compound, space group, case, functional, remark, result
"O vacancy with extra NH, near the a-HfO₂/a-InGaZn₄O₇ interface", -, "a-HfO₂ side of interface 1, d = 0.2 Å", HSE06, one site in one model; shallow levels aren't counted; the passivant doesn't stay bonded at the defect; the defect moves or rebonds away from this site; a nearby site is lower; a lower state of another sort isn't counted; includes a wider rearrangement of the stack; a more oxidized form may be more stable; its depth differs with its charge, thermodynamically stable charge state with EF at the valence band maximum of amorphous InGaZn₄O₇ 6 e
monoclinic HfO₂, P2₁/c, "Sr–F complex (Sr_Hf–Fᵢ), global-minimum configuration found for each charge state", r²SCAN, not checked against measurements, "relaxation volume for q = -3, EF at the VBM 20.1 Å³; defect relaxation volume in charge state -3 at EF = E_CBM 17.5 Å³; strain derivative of the defect formation energy, dE_f/dε, for biaxial tension in the (001) plane, q = -3, EF at the VBM -270 meV/%; slope of defect formation energy vs. tensile strain, uniaxial stress along [100], charge -3, Fermi level at the valence band edge -176 meV/%"
"Se-doped BP (F-43m, 6.25% of P sites substituted, 2.7×10²¹ cm⁻³)", -, "periodically doped with neutral impurities, r2SCAN cell parameters from before doping, excluding SOC", TASK on r²SCAN geometries, the same calculation in HSE06 missed its lab check, "m*e,opt of the undoped host in the RBA at matched carrier density 0.418 m₀; bare plasma energy for the same number of electrons in the rigid bands of the undoped host 2.97 eV"
NiF₂(110) slab, -, "reaction NiBr2* → Ni vacancy + NiBr2(g) at a top Ni atom (originally bonded to 5 F), 1.20 nm² surface cell", HSE06-D3(BJ)//r²SCAN+rVV10, not checked against measurements, desorption energy (E_des) of the etch product 4.25 eV
Ir atom inserted into amorphous Nb₂O₅, -, "charge state -1, EF at midgap, averaged over the lowest-energy site of each cell", HSE06 on r²SCAN geometries, not checked against measurements; a learned potential made the glass; the glass settled further in some cells, dissolution energy with respect to a free Ir atom -2.27 eV
hydroxylated hexagonal La₂O₃(0001) surface with 10.0 OH/nm², -, "reaction O-AlMeCl* + H2O → O-AlCl(OH)* + CH4 (co-reactant's ligand exchange; following O-H* + AlMe2Cl → O-AlMeCl* + CH4; the grafted Al is bonded to one O and one OH of the surface), 1.20 nm² surface cell", RPBE//r²SCAN+rVV10, r2SCAN+rVV10 missed its lab check on barriers; a higher saddle may lie on the way; the barrier may be largely the molecule's release from another site; the saddle covers only a later part of the step; the saddle covers only part of the step, activation energy of the reverse reaction starting from the adsorbed products 2.14 eV
O vacancy with added H near the amorphous La₂O₃/amorphous SiO₂ interface, -, "a-La₂O₃ side of interface 1, d = 2.4 Å", HSE06, one site in one model; the glass itself may hold the carrier; this method missed its lab check, "Et − Ev (+1/0), a-La₂O₃ 4.08 eV"
HfSiO₄, I4₁/amd, "Bi substituting for Hf, charge 0, spin 1/2, about D2d symmetry, nucleus: O with 1 Si at 1.62 Å and 2 Hf at 2.09 to 2.29 Å, 4.57 Å from the atom with the most spin, mean of 4 alike", HSE06, "the sign means little, as η is near 1", electric quadrupole interaction constant eQV_zz/h of O-17 -2.86 MHz; quadrupole asymmetry parameter 0.92
reaction of SiF(CH₃)₃ with HF to form SiF₂(CH₃)₂ and CH₄ in the gas phase, -, -, ωB97X-D3(BJ), -, Si-F bond length in the first product (bond formed by the reaction) 1.60 Å; Si–F Mayer bond order in the first product (new bond) 1.10; net atomic charge of Si in the first product by Hirshfeld partitioning 0.52 e; H–C internuclear separation for the new bond in the second-listed product 1.10 Å; Mayer bond order (MBO) of the newly formed H–C bond in the second product 1.00
the gas-phase insertion CrO2Cl2 + SiCl2 → CrO2(SiCl3)Cl, -, -, PW6B95-D3(BJ) on a saddle from the learned potential OrbMol-v2, not checked against measurements; DFT didn't confirm this saddle, electronic energy of the singlet transition state relative to the separated reactants -7.8 kJ/mol
amorphous indium-zinc oxide (1:5 In:Zn), -, "Zn atom (bonded to 4 O at 1.95 to 2.11 Å), melt-quench model no. 4, without defects", r²SCAN, such values missed their lab check; a learned potential made the glass, ⁶⁷Zn quadrupolar coupling constant C_Q 29.4 MHz; η (EFG) 0.64
amorphous SiO₂ slab with 2.1 –OSiMe3/nm² and 2.1 OH/nm² on its surface, -, "C atom (in C5H9N2, which has no bond to the surface; bonded to H and 2 N) of reacted 1,3-dimethylimidazol-2-ylidene (turned into C5H9N2 (with H from the slab, with no bond to the surface)), 0.69 nm⁻² coverage", r²SCAN ΔSCF on r²SCAN+rVV10 geometries, "its lab check passed, but had no case like this; one small patch, and a learned potential made the glass; the surface is metastable, as it has a lower form; other products may be lower", "C 1s binding energy (referenced to the vacuum level of the adsorbate-free surface, calibrated to one measured line) 292.28 eV"
MgZn₇Se₈, F4̄3m, "Si substituting for Se, ordered alloy, 16e, Zn×4 at 2.47 Å on average", HSE06, -, "nearest-neighbor Si-Se distance (charge state +4) 2.41 Å; Si off-site displacement, q = +4 2.08 Å; nearest-neighbor Si-Zn distance (charge state +2) 2.32 Å; Si off-site displacement, q = +2 1.52 Å; nearest-neighbor Si-Zn distance (charge state 0) 2.35 Å; Si off-site displacement, q = 0 0.11 Å"
complex-formation step [Mn(NO₃)(H₂O)₅]⁺ + NO₃⁻ → [Mn(NO₃)₂(H₂O)₄] + H₂O in aqueous medium, -, "ligand, in any protonation state: nitrate", r²SCAN-D4/SMD//B3LYP-D4 with no outer waters, the same calculation in ωB97M-V/SMD missed its lab check; the method's mean absolute error on like measurements is 10.1 log units, log₁₀ K_bind (25 °C) 1.7
gaseous Ta(NtBu)F, -, name: (tert-butylimido)fluorotantalum, CCSD(T)//ωB97X-D3(BJ), not checked against measurements, vertical IP 7.30 eV; AIE 7.18 eV; VEA 1.01 eV; adiabatic electron affinity (EA_a) 1.33 eV; anion vertical detachment energy 1.82 eV
ZnO, P6₃mc, "WZ, hydrostatic tensile loading", r²SCAN, -, relative volume change at 10.2% mean linear strain 34.0 %